Computed values

Crystal & Symmetry & System & Method & Remark & Mean electron mass [m_e] \\
\hline
Sc3Al3P2O6 & C2/m, no. 12 & - & PBEsol & doubtful & 0.62 \\
Li2CdPbO4 & I-42m, no. 121 & - & r²SCAN & doubtful: it relaxed to a cell whose proportions differ from the given one's by over 8% & 0.24 \\
BeHg4S5 & I-4, no. 82 & - & PBEsol & doubtful: the gap is so narrow that the bands may be inverted & 0.04 \\
ordered SrSe0.8Te0.2 & I4/m, no. 87 & - & PBEsol & doubtful & 0.37 \\
ordered Hg0.5Zn0.5SnP2 & I-4, no. 82 & - & PBEsol & doubtful: the gap is so narrow that the bands may be inverted & 0.02 \\
Be2Si2BiSb3 & C2, no. 5 & - & HSE06 & - & 0.30 \\
ordered Mg0.25Cd0.25Zn0.5S & I-4, no. 82 & - & r²SCAN & - & 0.21 \\
KRbCrH5 & Pmmm & - & HISS & not the ground state; doubtful & 0.81 \\
SrAl2O4 & Pnma & - & r2SCAN+D3(BJ) & - & 0.66 \\
ZrSe2Br2 & C2/m & - & r2SCAN+rVV10 & - & 0.94 \\
Ca2ZrSnN4 & P2/m & - & PBEsol & - & 0.40 \\
ordered Cs0.5Rb0.5Br0.75I0.25 & Cmmm, no. 65 & - & AM05 & - & 0.37 \\
KAgTe & P-6m2 & - & HSE06 & - & 0.13 \\
BaHfN2 & I-42d, no. 122 & - & SOGGA & - & 0.34 \\
RbSrCO3F & P-6m2 & on the lattice of KSrCO3F & MS2 & - & 0.57 \\
LuScCu2O2S2 & P4mm, no. 99 & - & r²SCAN & doubtful & 0.38 \\